DFT results

Task: estimate the vdW-DF result for trigonal SrMg₂N₂ (P3̄m1) (biaxial ε∥ = -1%, (0001) plane).
Answer: E(ε) − E(0) 1.744 meV atom⁻¹ and average of the two in-plane principal stresses (tension taken as positive) -1.904 GPa

Q: What does PET-OMat-S (machine-learned potential) give for tetragonal YInGa₂N₄ (I4̄) (biaxial ε∥ = -2.4%, (001) plane)?
A: The E(ε) − E(0) is 7.975 meV atom⁻¹ and the average of the two in-plane principal stresses (tension taken as positive) is -3.821 GPa.

Q: What does MACE-MPA-0 (machine-learned potential) give for orthorhombic In₅GaP₄Sb₂ (C222) (+1% axial strain in the [010] direction)?
A: The E(ε) − E(0) is 0.341 meV atom⁻¹ and the uniaxial stress σ (positive in tension) is 0.394 GPa.

Q: What does optB86b-vdW give for orthorhombic ordered Ga₀.₇₅Al₀.₂₅P₀.₂₅As₀.₇₅ (Pmm2) (biaxial ε∥ = -1.5%, (001) plane)?
A: The E(ε) − E(0) is 3.728 meV atom⁻¹ and the average of the two in-plane principal stresses (tension taken as positive) is -1.800 GPa.

Task: estimate the r2SCAN meta-GGA result for orthorhombic GaAl₂As₂Sb (Imm2) (biaxial ε∥ = +3.6%, (010) plane).
Answer: E(ε) − E(0) 27.87 meV atom⁻¹ and average of the two in-plane principal stresses (tension taken as positive) 4.799 GPa

Task: estimate the PBEsol+U result for rhombohedral Zn₃S₂Se (R3m) (biaxial ε∥ = +1.5%, (0001) plane).
Answer: E(ε) − E(0) 3.693 meV atom⁻¹ and average of the two in-plane principal stresses (tension taken as positive) 2.136 GPa

Q: What does Stillinger-Weber (force field) give for rhombohedral ordered CdS₀.₄Se₀.₆ (R3m) (biaxial ε∥ = -0.5%, (0001) plane)?
A: The E(ε) − E(0) is 0.522 meV atom⁻¹ and the average of the two in-plane principal stresses (tension taken as positive) is -0.580 GPa.

Task: estimate the DFT (PBEsol) result for B1 AlN (biaxial ε∥ = -2.4%, (001) plane).
Answer: E(ε) − E(0) 16.31 meV atom⁻¹ and average of the two in-plane principal stresses (tension taken as positive) -13.88 GPa